Q: What does PBEsol give for ZnO (zinc oxide) (P6_3mc, #186) (WZ, [10-10] compression, other σ_ij = 0)?
A: The σ_true (compression positive) at compressive strain ε = 12% is 10.4 GPa, the σ_true (compression positive) at compressive strain ε = 14% is 11.0 GPa, the σ_true (compression positive) at compressive strain ε = 16% is 10.9 GPa and the σ_true (compression positive) at compressive strain ε = 18% is 9.73 GPa.

Q: What does PBEsol give for CdTe (cadmium telluride) (F-43m, #216) (under uniaxial compression along [110], all other stress components relaxed)?
A: The σ_true (compression positive) at compressive strain ε = 0.8% is 0.32 GPa, the σ_true (compression positive) at compressive strain ε = 2% is 0.82 GPa, the σ_true (compression positive) at compressive strain ε = 4% is 1.69 GPa, the σ_true (compression positive) at compressive strain ε = 6% is 2.58 GPa, the σ_true (compression positive) at compressive strain ε = 8% is 3.54 GPa and the σ_true (compression positive) at compressive strain ε = 10% is 4.58 GPa.

Q: What does r2SCAN give for WC (tungsten carbide) (P-6m2, #187) (WC-type, uniaxial compression along [10-10], other stress components relaxed)?
A: The σ_true (compression positive) at compressive strain ε = 0.8% is 5.20 GPa, the σ_true (compression positive) at compressive strain ε = 2% is 13.3 GPa, the σ_true (compression positive) at compressive strain ε = 4% is 27.6 GPa, the σ_true (compression positive) at compressive strain ε = 6% is 43.1 GPa, the σ_true (compression positive) at compressive strain ε = 8% is 59.6 GPa and the σ_true (compression positive) at compressive strain ε = 10% is 75.9 GPa.

Q: What does r2SCAN give for GeTe (R3m) (polar rhombohedral structure, in compression along [10-10], other stresses relaxed) (remark: past the first instability in r2SCAN)?
A: The σ_true (compression positive) at compressive strain ε = 20% is 8.47 GPa, the σ_true (compression positive) at compressive strain ε = 21% is 8.75 GPa, the σ_true (compression positive) at compressive strain ε = 21.7% is 8.82 GPa, the σ_true (compression positive) at compressive strain ε = 22% is 8.81 GPa, the σ_true (compression positive) at compressive strain ε = 22.5% is 8.63 GPa and the σ_true (compression positive) at compressive strain ε = 23% is 8.30 GPa.